First-principles data

Calculations on a (100) film of BaCoSi2 (about 10 Å thick (on the ordered crystal's own axes), with Sr for the outermost Ba) with DFT-r2SCAN yield an average DOS within approximately ±0.2 eV of the Fermi level of 0.679 states/eV per atom.

Calculations on Al$_{2}$CuNi$_{2}$ [R3m] with DFT-PBEsol yield a lowest q = 0 optical phonon frequency ν$_{opt}$ (minus sign if imaginary) of 86.34 1/cm.

Calculations on the neutral point defect v$_{\mathrm{Zn}}$ in Zn$_{2}$AcPN$_{4}$ [I$\bar{4}$2m] (32-atom cell, from the pure elements) with DFT-PBEsol yield an E$_{f}$ of 2.49 eV.

With DFT-r2SCAN, we obtain for the neutral point defect B$_{\mathrm{i}}$ in CrTa$_{7}$ [R$\bar{3}$m] (32-atom cell) a maximum atomic displacement in the host lattice of 0.455 Å.

With DFT-r2SCAN, we obtain for the (100) surface of LaFeSi2 [Cmcm] (10.3 Å film) a computed VBM–CBM gap of 0.00 eV.

With vdW-DF3-opt1, we obtain for the point defect Cl$_{\mathrm{S}}$ (site 1 of 2) in PtSnS$_{2}$Te$_{2}$ [P3m1] (1 in 8) an average DOS within approximately ±0.4 eV of the Fermi level of 0.397 states/eV per atom.

Calculations on a neutral Ga vacancy (2-fold site) in CrGa3 [P42/mnm] (32-atom cell, Ga-rich) with DFT-r2SCAN (remark: doubtful) yield an E$_{f}$ of 1.91 eV.

With DFT-HSE06, we obtain for a (0001) slab of magnesium bismuthide [R$\bar{3}$c] (8.6 Å film) a computed E$_{g}$ (direct) of 1.288 eV.